Simulation summary

With r2SCAN meta-GGA, we obtain for CsCrN2 (space group Fd-3m) a volume of 17.2 Å³ per atom. With r2SCAN meta-GGA, we obtain for C₂HfZr₃ (space group P4₃32) a volume of 17.2 Å³ per atom. Calculations on Cu3ZrO5 (space group P21) with r2SCAN meta-GGA yield a volume of 10.8 Å³ per atom. Calculations on B₃BiSc₄ (space group C2/m) with r2SCAN meta-GGA yield a volume of 16.9 Å³ per atom.